Simulation summary

| compound | space group | functional | remark | mixing enthalpy with respect to Pmm2 In2Al2NAs3 and Pmm2 In2Ga2NAs3 [meV atom⁻¹] |
|---|---|---|---|---|
| ordered In2Al0.5Ga1.5NAs3 | Cm | HSE | doubtful: it includes the strain energy of another functional's geometry | 0.540 |